Computed values

| Compound | Space group | Theory | Largest atomic moment [μB] | Magnetisation [T] | Lead of parallel spins over the best other order [meV per magnetic atom] |
|---|---|---|---|---|---|
| Ca3CuO2F4 | P4/mmm | r2SCAN | 0.47 | 0.00 | -38 |